First-principles data

r2SCAN on HSE06 geometries predicts that a nearest-neighbor V_Ga–Si_Ga pair in gallium nitride (GaN) (charge 0, spin 1, about C1 symmetry, nucleus: Ga with 4 N at 1.92 to 1.95 Å, 1.92 Å from the atom with the most spin) (remark: the ground state is unsure) has a nuclear quadrupole coupling constant (NQCC) of gallium-69 of 11.0 MHz and a Voronoi spin population of the atom of -0.007 electrons.